{"compound": "Rb2BaSrBr6", "space_group": "P2_1/c, No. 14", "method": "HSE", "theoretical band gap [eV]": 5.77}